* La$_2$Mg$_{16}$Pd (space group R3m): r2SCAN elastic stiffness constant C$_{11}$ 77.1 GPa, elastic stiffness constant C$_{12}$ 25.9 GPa, elastic stiffness constant C$_{13}$ 20.9 GPa, elastic stiffness constant C$_{33}$ 86.9 GPa, elastic stiffness constant C$_{44}$ 21.7 GPa, elastic stiffness constant C$_{14}$ -1.8 GPa
* BaSiS$_3$ (space group C2/c): r2SCAN+rVV10 elastic stiffness constant C$_{11}$ 45.2 GPa, elastic stiffness constant C$_{12}$ 22.7 GPa, elastic stiffness constant C$_{13}$ 29.1 GPa, elastic stiffness constant C$_{22}$ 43.6 GPa, elastic stiffness constant C$_{23}$ 29.0 GPa, elastic stiffness constant C$_{33}$ 73.8 GPa
* NiCrV4O12 (space group P1): r2SCAN+U elastic stiffness constant C$_{44}$ 34.1 GPa, elastic stiffness constant C$_{55}$ 38.6 GPa, elastic stiffness constant C$_{66}$ 37.4 GPa, elastic stiffness constant C$_{14}$ -1.1 GPa, elastic stiffness constant C$_{15}$ -1.9 GPa, elastic stiffness constant C$_{16}$ 6.8 GPa
* Pd$_7$Ga (space group Fm$\bar{3}$m): r2SCAN elastic stiffness constant C$_{11}$ 217 GPa, elastic stiffness constant C$_{12}$ 166 GPa, elastic stiffness constant C$_{44}$ 66.6 GPa
* Mg$_3$Ti$_2$VN$_6$ (space group P$\bar{1}$): r2SCAN elastic stiffness constant C$_{44}$ 180 GPa, elastic stiffness constant C$_{55}$ 180 GPa, elastic stiffness constant C$_{66}$ 132 GPa, elastic stiffness constant C$_{14}$ 3.8 GPa, elastic stiffness constant C$_{15}$ -4.1 GPa, elastic stiffness constant C$_{16}$ -13.5 GPa
* AgCuPSe$_4$ (space group I$\bar{4}$): r2SCAN+rVV10 elastic stiffness constant C$_{16}$ -5.1 GPa
* V2Ru3Si (space group Cmmm): r2SCAN elastic stiffness constant C$_{11}$ 433 GPa, elastic stiffness constant C$_{12}$ 157 GPa, elastic stiffness constant C$_{13}$ 200 GPa, elastic stiffness constant C$_{22}$ 437 GPa, elastic stiffness constant C$_{23}$ 197 GPa, elastic stiffness constant C$_{33}$ 386 GPa
* Fe2PtO (space group C2): r2SCAN elastic stiffness constant C$_{11}$ 178 GPa, elastic stiffness constant C$_{12}$ 106 GPa, elastic stiffness constant C$_{13}$ 146 GPa, elastic stiffness constant C$_{22}$ 150 GPa, elastic stiffness constant C$_{23}$ 113 GPa, elastic stiffness constant C$_{33}$ 319 GPa
* K$_3$Eu(PO$_4$)$_2$ (space group P2$_1$/m): r2SCAN elastic stiffness constant C$_{44}$ 24.6 GPa, elastic stiffness constant C$_{55}$ 30.4 GPa, elastic stiffness constant C$_{66}$ 23.5 GPa, elastic stiffness constant C$_{15}$ 2.3 GPa, elastic stiffness constant C$_{25}$ 3.6 GPa, elastic stiffness constant C$_{35}$ 4.6 GPa
* C$_8$H$_4$N$_2$ (space group P2$_1$/c): r2SCAN+rVV10 elastic stiffness constant C$_{11}$ 16.3 GPa, elastic stiffness constant C$_{12}$ 13.5 GPa, elastic stiffness constant C$_{13}$ 8.2 GPa, elastic stiffness constant C$_{22}$ 34.9 GPa, elastic stiffness constant C$_{23}$ 9.0 GPa, elastic stiffness constant C$_{33}$ 16.1 GPa
* Fe$_2$NbSn (space group Fm$\bar{3}$m): r2SCAN elastic stiffness constant C$_{11}$ 235 GPa, elastic stiffness constant C$_{12}$ 110 GPa, elastic stiffness constant C$_{44}$ 103 GPa
* NaFeW2O8 (space group P2/c): r2SCAN+U elastic stiffness constant C$_{44}$ 71.3 GPa, elastic stiffness constant C$_{55}$ 50.6 GPa, elastic stiffness constant C$_{66}$ 34.3 GPa, elastic stiffness constant C$_{15}$ -1.8 GPa, elastic stiffness constant C$_{25}$ -15.0 GPa, elastic stiffness constant C$_{35}$ 14.3 GPa